At the PET-OMat-S (machine-learned potential) level, Pt4NiCo5 [Cmmm] shows a Debye temperature derived from elastic moduli of 365.9 K.